Computed values

Within B2GP-PLYP-D3(BJ)//ωB97X-D3(BJ), gaseous SeOF2 (name: difluorooxoselenium) (remark: not checked against measurements) is found to have an ionization energy without geometry relaxation of 12.44 eV, an adiabatic ionization energy of 11.97 eV, a vertical electron affinity of -0.03 eV and an anion vertical electron detachment energy (VEDE) of 3.58 eV.
A C atom (bonded to 3 H and Al; one of 3 alike) of intact adsorbed AlMe3 on AlN(0001) with its top Al layer fully capped by NH2 and NH3 in a 3:1 ratio (adsorbate coverage of 1.00 per nm²) was studied in r2SCAN on r2SCAN+rVV10 geometries (remark: the slab has an unscreened polarization field), where its net Bader charge of the carbon atom in the ground state equals -0.67 e, its final-state Bader charge of C, including the core-hole charge equals -1.34 e, its increase in the adsorbate's Bader electron population with the core hole (an overestimate of the charge transfer) equals 0.09 and its highest minus lowest initial-state C 1s core-level shift (CLS) among like atoms equals 0.19 eV.
the gas-phase reaction NbF5(NMe3) → NbF5 + NMe3 was studied in a collision-limit estimate on ωB97M-V//PBE0-D3(BJ) (remark: not checked against measurements), where its log10 of the upper-bound first-order rate constant (s⁻¹) in the high-pressure limit at 200 °C equals 4.1, its log10 of the upper-bound first-order rate constant (s⁻¹) in the high-pressure limit at 300 °C equals 6.5 and its log10 of the upper-bound first-order rate constant (s⁻¹) in the high-pressure limit at 400 °C equals 8.2.
The reaction AsH2C(CH3)3(g) → AsHC(CH3)3* + H* (dissociative adsorption) at the two atoms of one dimer (bare Si and bare Si) on otherwise H-covered Si(001)-2×1 (2.36 nm² cell) was studied in HSE06-D3(BJ)//r2SCAN+rVV10 (remark: r2SCAN+rVV10 missed its lab check on barriers), where its transition-state energy relative to the adsorbed state equals 0.49 eV, its ETS relative to separated reactants equals -1.02 eV and its Ea,rev equals 1.86 eV.
A Ga atom (bonded to 4 O; 3.87 Å from the defect) at an O vacancy (charge +2; the missing O was bonded to 3 Ga and 1 Zn; nearest metals Ga at 2.1 Å, Zn at 2.3 Å, Ga at 2.4 Å, Ga at 2.4 Å and Ga at 3.1 Å) in underdense amorphous InGaZnO4 of density 5.53 g/cm³ was studied in LAK on r2SCAN geometries (remark: such values missed their lab check; a learned potential made the glass), where its quadrupole interaction constant C_Q of the ⁷¹Ga nucleus equals 21.4 MHz.
the gas-phase dissociative electron attachment e⁻ + RuOF → RuO + F⁻ was studied in PBE0-D3(BJ)//ωB97X-D3(BJ) (remark: not checked against measurements; a ground state's spin is unsure), where its reaction threshold energy from thermochemistry at 0 K equals 1.19 eV.
Within TASK, Cu2HfIn (#225) (remark: not checked against measurements) is found to have a spin-summed Fermi surface area of 24.2 Å⁻², an average carrier speed at the Fermi level of 8.62 ×10⁵ m/s and an electronic density of states at the Fermi energy, N(EF) of 0.279 states/(eV atom).
C on Al's site in alpha-Al2O3 (R-3c) (charge -1, atom: Al with 6 O at 1.87 to 2.18 Å and 1 C at 2.10 Å, 2.1 Å from the defect) was studied in DFT-r2SCAN, where its net Bader charge on Al in the ground state equals 2.50 e and its Δq_Bader(Al) relative to the pristine bulk equals -0.01 e.
Within r2SCAN-D4//ωB97X-D3(BJ), the gas-phase dissociation C2H2 → C2H + H (parent molecule: acetylene) (remark: not checked against measurements) is found to have a dissociation energy at 0 K of 5.55 eV.
Within r2SCAN+rVV10//rev-vdW-DF2, the reaction NH3* + O* → NH2* + OH* on Si-terminated TaSi2(10-12) (remark: not checked against measurements; the surface itself rearranges) is found to have a ΔEr (each adsorbed species calculated separately) of -0.14 eV.
A C atom (bonded to H, 2 C and Hf; one of 5 alike) of intact adsorbed HfCp(NMe2)3 on NiAl(110) (clean surface) (adsorbate coverage of 1.08 per nm²) was studied in r2SCAN ΔSCF on r2SCAN+rVV10 geometries (remark: not checked against measurements; the hole is probably overscreened in this small cell; a charge-transfer final state, so the main line may lie higher), where its core-level C 1s binding-energy shift (relative to C bonded to H, 2 C and Hf in gaseous HfCp(NMe2)3, after adding the adsorbate-free surface's work function) equals 0.31 eV and its final-state (screening) part of the C 1s shift (relative to C bonded to H, 2 C and Hf in gaseous HfCp(NMe2)3, after adding the adsorbate-free surface's work function) equals -1.33 eV.
thermal ALD of PtSi on Si-terminated PtSi(011) (axes b < a < c) from Pt(PF3)4, then SiH4, then H2 (doses: 10 Pa for 2 s then 100 Pa for 10 s then 100 Pa for 10 s, with 5 s purges) was studied in a mean-field microkinetic model on RPBE//rev-vdW-DF2 (worse than guessing on published processes) (remark: this model missed its lab check; growth from the precursor alone may be false; its growth probably isn't truly self-limited; saturation is unsure, as dense layers rebuild the surface; no growth of PtSi; that may be false, as this functional puts deposition too far uphill), where its net Pt GPC at 400 °C equals 0.00 atoms/nm² and its net Si GPC at 400 °C equals 0.00 atoms/nm².